{"compound": "interstitial O in a stack of amorphous ZrO2 between TiN(001) electrodes", "system": "3.2 Å inside the electrode from interface 1, 8.6×10¹³ per cm²", "method": "DFT (r2SCAN)", "remark": "one site in one model", "length of the O atom's shortest bond, to Ti [Å]": 1.89, "Bader charge of the O atom [e]": -1.14}